Simulation summary

compound	system	theory	remark	result
clean RuAl(110)	ordered monolayer of the carboxylic acid C8H8O2 (R-COOH → RCOO* + ½ H2, R = benzyl), 3.99 molecules per nm², 2 per cell	optB88-vdW on rev-vdW-DF2 geometries	not checked against measurements; r2SCAN+rVV10's magnetism here may be an artefact	reaction energy per molecule (from the uncoated surface and the gas, negative if favourable) -2.09 eV
unmodified nickel (111)	ordered monolayer of the alcohol C8H18O (R-OH → RO* + ½ H2, R = octyl), 3.85 molecules per nm², 1 per cell	BEEF-vdW on rev-vdW-DF2 geometries	not checked against measurements	reaction energy per molecule (from the uncoated surface and the gas, negative if favourable) -0.75 eV; work function of the uncoated surface 5.28 eV
clean GaN(10-10)	ordered monolayer of the carboxylic acid C13H26O2 (R-COOH → RCOO* + H*, R = dodecyl, H* on a surface anion), 2.43 molecules per nm², 2 per cell	rev-vdW-DF2	not checked against measurements	reaction energy per molecule (from the uncoated surface and the gas, negative if favourable) -4.24 eV; reaction energy per area (from the uncoated surface and the gas, negative if favourable) -10.3 eV/nm²
unpassivated (10-10) face of wurtzite ZnO	ordered monolayer of the thiol C7H8S (R-SH → RS* + H*, R = benzyl, H* on a surface anion), 3.98 molecules per nm², 2 per cell	r2SCAN+rVV10 on rev-vdW-DF2 geometries	not checked against measurements	reaction energy per molecule (from the uncoated surface and the gas, negative if favourable) -2.39 eV
bare tetragonal SrTiO3(001), TiO2-ended	ordered monolayer of the thiol C6H6S (R-SH → RS* + H*, R = phenyl, H* on a surface anion), 3.3 molecules per nm², 1 per cell	optB88-vdW on rev-vdW-DF2 geometries	not checked against measurements	reaction energy per molecule (from the uncoated surface and the gas, negative if favourable) -1.63 eV
bare monoclinic ZrO2(001)	ordered monolayer of the thiol C10H5F17S (R-SH → RS* + H*, R = 1H,1H,2H,2H-perfluorodecyl, H* on a surface anion), 1.86 molecules per nm², 1 per cell	r2SCAN+rVV10 on rev-vdW-DF2 geometries	not checked against measurements; the surface may rebuild to a lower form	reaction energy per molecule (from the uncoated surface and the gas, negative if favourable) -2.65 eV
unmodified rhodium (111)	ordered monolayer of the alcohol C18H38O (R-OH → RO* + ½ H2, R = octadecyl), 5.36 molecules per nm², 1 per cell	BEEF-vdW on rev-vdW-DF2 geometries	not checked against measurements	reaction energy per molecule (from the uncoated surface and the gas, negative if favourable) -1.19 eV; work function of the uncoated surface 5.37 eV
unmodified platinum (111)	ordered monolayer of the phosphonic acid C2H7O3P (R-PO(OH)2 → RPO3H* + ½ H2, R = ethyl), 5 molecules per nm², 1 per cell	r2SCAN+rVV10 on rev-vdW-DF2 geometries	not checked against measurements; includes a rearrangement of the surface	reaction energy per molecule (from the uncoated surface and the gas, negative if favourable) -1.16 eV
rutile SnO2, clean (110) surface	ordered monolayer of the carboxylic acid C3H6O2 (R-COOH → RCOO* + H*, R = ethyl, H* on a surface anion), 4.66 molecules per nm², 2 per cell	BEEF-vdW on rev-vdW-DF2 geometries	not checked against measurements; sensitive to the slab's thickness; not every molecule is bonded to the surface; protons moved, so the layer isn't quite the equation's product	reaction energy per molecule (from the uncoated surface and the gas, negative if favourable) -1.64 eV
pristine (1-102) face of the α polymorph of Al2O3	ordered monolayer of the sulfonic acid C4H10O3S (R-SO3H → RSO3* + H*, R = butyl, H* on a surface anion), 2.74 molecules per nm², 2 per cell	rev-vdW-DF2	not checked against measurements	reaction energy per molecule (from the uncoated surface and the gas, negative if favourable) -3.61 eV; reaction energy per area (from the uncoated surface and the gas, negative if favourable) -9.9 eV/nm²
clean ZrN(100)	ordered monolayer of the carboxylic acid C11H5F17O2 (R-COOH → RCOO* + ½ H2, R = 1H,1H,2H,2H-perfluorodecyl), 3.18 molecules per nm², 2 per cell	BEEF-vdW on rev-vdW-DF2 geometries	not checked against measurements	reaction energy per molecule (from the uncoated surface and the gas, negative if favourable) -3.59 eV; work function of the uncoated surface 2.70 eV
unmodified copper (100)	ordered monolayer of the carboxylic acid C7H5F9O2 (R-COOH → RCOO* + ½ H2, R = 1H,1H,2H,2H-perfluorohexyl), 2.25 molecules per nm², 1 per cell	optB88-vdW on rev-vdW-DF2 geometries	not checked against measurements	reaction energy per molecule (from the uncoated surface and the gas, negative if favourable) -1.64 eV
clean NiAl(110)	ordered monolayer of the carboxylic acid C8H8O2 (R-COOH → RCOO* + ½ H2, R = benzyl), 3.46 molecules per nm², 2 per cell	r2SCAN+rVV10 on rev-vdW-DF2 geometries	not checked against measurements	reaction energy per molecule (from the uncoated surface and the gas, negative if favourable) -1.97 eV; work function of the uncoated surface 4.88 eV
clean MgO(100)	ordered monolayer of C6H6O (R-OH → RO* + H*, R = phenyl, H* on a surface anion), 3.25 molecules per nm², 2 per cell	BEEF-vdW on rev-vdW-DF2 geometries	not checked against measurements; protons moved, so the layer isn't quite the equation's product	reaction energy per molecule (from the uncoated surface and the gas, negative if favourable) -0.87 eV
bare Mo(110)	ordered monolayer of the sulfonic acid C6H6O3S (R-SO3H → RSO3* + ½ H2, R = phenyl), 3.58 molecules per nm², 1 per cell	BEEF-vdW on rev-vdW-DF2 geometries	not checked against measurements	reaction energy per molecule (from the uncoated surface and the gas, negative if favourable) -2.38 eV; work function of the uncoated surface 4.79 eV
bare Ir(111)	ordered monolayer of the amine C18H39N (R-NH2 → RNH2*, R = octadecyl), 3.93 molecules per nm², 1 per cell	rev-vdW-DF2	not checked against measurements; a thicker slab probably binds a little more strongly	reaction energy per molecule (from the uncoated surface and the gas, negative if favourable) -2.68 eV; reaction energy per area (from the uncoated surface and the gas, negative if favourable) -10.5 eV/nm²
bare β-Mo2N(001)	ordered monolayer of the amine C4H11N (R-NH2 → RNH2*, R = butyl), 3.69 molecules per nm², 2 per cell	BEEF-vdW on rev-vdW-DF2 geometries	not checked against measurements; r2SCAN+rVV10's magnetism here may be an artefact; the uncoated surface has a lower, rebuilt form	reaction energy per molecule (from the uncoated surface and the gas, negative if favourable) -1.04 eV
clean TiN(100)	ordered monolayer of the thiol C11H22S (R-SH → RS* + ½ H2, R = undec-10-enyl), 4.48 molecules per nm², 2 per cell	BEEF-vdW on rev-vdW-DF2 geometries	not checked against measurements	reaction energy per molecule (from the uncoated surface and the gas, negative if favourable) -1.58 eV; work function of the uncoated surface 3.14 eV
clean AlN(10-10)	ordered monolayer of the thiol C11H24S (R-SH → RS* + H*, R = undecyl, H* on a surface anion), 2.59 molecules per nm², 2 per cell	r2SCAN+rVV10 on rev-vdW-DF2 geometries	not checked against measurements	reaction energy per molecule (from the uncoated surface and the gas, negative if favourable) -4.02 eV
unmodified silver (111)	ordered monolayer of the phosphonic acid C10H6F17O3P (R-PO(OH)2 → RPO3* + H2, R = 1H,1H,2H,2H-perfluorodecyl), 2.32 molecules per nm², 1 per cell	rev-vdW-DF2	not checked against measurements	reaction energy per molecule (from the uncoated surface and the gas, negative if favourable) -0.46 eV; reaction energy per area (from the uncoated surface and the gas, negative if favourable) -1.1 eV/nm²; work function of the uncoated surface 4.77 eV
rutile TiO2, clean (110) surface	ordered monolayer of the thiol C7H8S (R-SH → RS* + H*, R = benzyl, H* on a surface anion), 3.49 molecules per nm², 2 per cell	BEEF-vdW on rev-vdW-DF2 geometries	not checked against measurements; sensitive to the slab's thickness; protons moved, so the layer isn't quite the equation's product	reaction energy per molecule (from the uncoated surface and the gas, negative if favourable) -0.82 eV
bare WC(0001), ending in W	ordered monolayer of the phosphonic acid C8H19O3P (R-PO(OH)2 → RPO3H* + ½ H2, R = octyl), 3.9 molecules per nm², 2 per cell	rev-vdW-DF2	not checked against measurements	reaction energy per molecule (from the uncoated surface and the gas, negative if favourable) -3.30 eV; reaction energy per area (from the uncoated surface and the gas, negative if favourable) -12.9 eV/nm²; work function of the uncoated surface 5.13 eV
unmodified titanium (0001)	ordered monolayer of the phosphonic acid C18H39O3P (R-PO(OH)2 → RPO3H* + ½ H2, R = octadecyl), 4.49 molecules per nm², 1 per cell	r2SCAN+rVV10 on rev-vdW-DF2 geometries	not checked against measurements; r2SCAN+rVV10's magnetism here may be an artefact; without spin, though the layer may be magnetic	reaction energy per molecule (from the uncoated surface and the gas, negative if favourable) -5.65 eV
bare Ta(110)	ordered monolayer of the sulfonic acid C4H10O3S (R-SO3H → RSO3* + ½ H2, R = butyl), 5.21 molecules per nm², 2 per cell	BEEF-vdW on rev-vdW-DF2 geometries	not checked against measurements	reaction energy per molecule (from the uncoated surface and the gas, negative if favourable) -2.16 eV; work function of the uncoated surface 5.01 eV